DFT results

monoclinic hafnium oxide (#14), Au_Hf defect, net magnetization 0 μB (q = +1), 1 μB (q = 0), metastable geometry for q = 0
functional: HISS
remark: one charge is never the lowest (negative U); the host also self-traps holes; such barriers missed their lab check, and real ones can be far lower
classical barrier for hole capture at charge state 0 (configuration-coordinate diagram): 0.11 eV
Marcus barrier for valence-band hole capture by the 0 charge state: 0.08 eV